crystal, symmetry, method, remark, excess enthalpy over a mechanical mixture of Cmc21 Ca₂GeP₂ and Cmc21 Ca₂SnP₂ [meV per atom]
Ca4SnGeP4, Cm, PBEsol+SOC, doubtful: it includes the strain energy of another functional's geometry, 5.752